First-principles data

Crystal	Space group	System	Method	Remark	Result
Si₂CN₄ (silicon carbodiimide nitride)	No. 41	interstitial Cl atom	G0W0@r2SCAN + r2SCAN relaxation energies	a lower state may be missing; the host's gap may be too narrow; a doubtful quasiparticle; not converged with the cell's size; not checked against measurements	(0/1-) acceptor level above the valence band 2.28 eV
theta-Al2O3	C2/m	Cu migration by the interstitial mechanism, path: the lowest for long-range travel along one line, charge +1	PBEsol	not checked against measurements	ΔP_min, lowest principal value of the transition-state elastic dipole tensor less the orientational average of the ground-state one (P > 0 for expansion) -1.1 eV; middle principal value of the elastic dipole difference between the transition state and the orientational average of the ground state, positive for expansion -0.7 eV; maximum eigenvalue of the elastic dipole difference P_saddle − ⟨Pgs⟩, with ⟨ ⟩ the average over orientations (positive = expansive) 0.3 eV